First-principles data

crystal  space group  case  functional  remark  result
AsAt3  R-3  -  HSE06+D3(BJ)  -  lowest zone-centre optic mode frequency (negative when imaginary) 34.90 cm⁻¹
AgNiS2  P6_3/mmc  (0001)-plane biaxial strain: +0.75%  PBEsol+DMFT  -  largest screened d-shell local moment in the paramagnetic phase 0.292 μB; largest unscreened (instantaneous) d-shell local moment 1.151 μB; mass enhancement m*/m 1.385
Rb2CuNiCl6  P-3m1  +2% equibiaxial strain in (0001), other strain components zero  DFT-r2SCAN  doubtful  net magnetic moment μ 0.3 Bohr magnetons per atom
Tl4C2SeS5  C2  -  vdW-DF  doubtful  reciprocal of the direction-averaged inverse hole effective mass 1.431 m0